When the complex formed by N at the C position and P at the C position in 4H-SiC (4H polytype, charge 0, on the C site with 4 Si at 1.89 Å and the C site with 4 Si at 1.88 to 1.90 Å, atom: P with 4 Si at 2.15 to 2.29 Å, part of the defect) is calculated with HSE06 ΔSCF on r2SCAN geometries (remark: such values missed their lab check, which had only other elements), the core-level P 2p binding-energy shift (relative to P on Si's site at charge +1) is -3.80 eV.